First-principles data

Crystal & Symmetry & Theory & Result \\
\hline
Zn$_2$HgAuMg$_2$Sc$_2$ & P$\bar{4}$m2, No. 115 & DFT-r2SCAN & wavelength (dip in reflectance) 520 nm; reflectance (dip in reflectance) 37 % \\
C$_{14}$H$_{12}$Br$_2$CoO$_6$ & C2/c, No. 15 & r2SCAN+rVV10 & electrons per atom (filled shells, O 2p) 4.8; band centre from the valence band top (filled shells, O 2p) -5.43 eV; electrons per atom (filled shells, Br 4p) 5.0; band centre from the valence band top (filled shells, Br 4p) -3.43 eV \\
Na$_6$AsF$_{12}$ & P$\bar{1}$, No. 2 & DFT-HSE06 & sizes of the largest moments within atomic spheres (F) 0.48 μB \\
CoSrP & P4/nmm, No. 129 & r2SCAN+SOC & magnetic anisotropy constant -0.26 MJ/m³; magnetic anisotropy energy -0.10 meV per magnetic atom; spin magnetisation 0.10 T \\